Simulation summary

Formula & System & Theory & Remark & Result \\
\hline
monoclinic HfO$_{2}$($\bar{1}$11) hydroxylated with 2.3 nm⁻² terminal and 2.3 nm⁻² bridging OH, then with 4.6 nm⁻² of the OH exchanged for Cl & one impact of a neutral 25 eV Ar atom, incidence: normal, impact parameters: 0.71 Å (Cl, 1.5 Å above origin) and 0.86 Å (Hf, 0.8 Å below origin), slab temperature: 0 K, depth origin: topmost host atom, positive downward & r2SCAN molecular dynamics & one trajectory, not a mean & substrate kinetic energy E$_{k}$ at 38.7 fs 7.31 eV; substrate kinetic energy E$_{k}$ at 50.7 fs 10.09 eV; substrate kinetic energy E$_{k}$ at 78.4 fs 11.35 eV; substrate kinetic energy E$_{k}$ at 107.6 fs 8.88 eV; substrate kinetic energy E$_{k}$ at 151.7 fs 8.70 eV; substrate kinetic energy E$_{k}$ at 179.3 fs 9.18 eV \\
Mo(110), with half a layer of O in threefold hollows (2×1) & one impact of a neutral 25 eV Kr atom, incident along the normal, on a line that passes 0.97 Å from Mo 0.1 Å below the top and 1.70 Å from Mo at the top, slab at 0 K, depths below the host's highest atom, negative above it & r2SCAN molecular dynamics & one trajectory, not a mean & substrate kinetic energy E$_{k}$ at 54.9 fs 13.02 eV; substrate kinetic energy E$_{k}$ at 87.9 fs 9.56 eV; substrate kinetic energy E$_{k}$ at 114.9 fs 6.20 eV; substrate kinetic energy E$_{k}$ at 141.9 fs 4.76 eV; substrate kinetic energy E$_{k}$ at 189.9 fs 9.78 eV; substrate kinetic energy E$_{k}$ at 213.9 fs 11.91 eV \\
amorphous SiO$_{2}$ (1.4 free OH nm⁻²) & one impact of a neutral 25 eV Kr atom, θ = 0° from the surface normal, impact parameter b = 0.34 Å (O, depth 0.6 Å) and 1.46 Å (Si, depth 1.2 Å), T$_{slab}$ = 0 K, depth = 0 at the topmost host atom, negative above & r2SCAN molecular dynamics & the total energy wasn't well conserved; one trajectory, not a mean; a learned potential made the glass & substrate kinetic energy E$_{k}$ at 1.3 fs 0.00 eV; substrate kinetic energy E$_{k}$ at 10.3 fs 0.01 eV; substrate kinetic energy E$_{k}$ at 19.3 fs 0.18 eV; substrate kinetic energy E$_{k}$ at 28.3 fs 3.42 eV; substrate kinetic energy E$_{k}$ at 29.8 fs 4.49 eV; substrate kinetic energy E$_{k}$ at 43.2 fs 7.33 eV \\
bare Si(111), with adatoms and rest atoms (2×2) & one impact of a neutral 25 eV Ar atom, incident along the normal, on a line that passes 1.28 Å from Si 1.3 Å below the top and 1.35 Å from Si 1.8 Å below the top, slab at 0 K, depths below the host's highest atom, negative above it & r2SCAN molecular dynamics & one trajectory, not a mean & substrate kinetic energy E$_{k}$ at 34.5 fs 6.04 eV; substrate kinetic energy E$_{k}$ at 45 fs 8.84 eV; substrate kinetic energy E$_{k}$ at 87.2 fs 6.29 eV; substrate kinetic energy E$_{k}$ at 165.2 fs 5.30 eV; substrate kinetic energy E$_{k}$ at 237.2 fs 5.02 eV; substrate kinetic energy E$_{k}$ at 288.2 fs 4.87 eV \\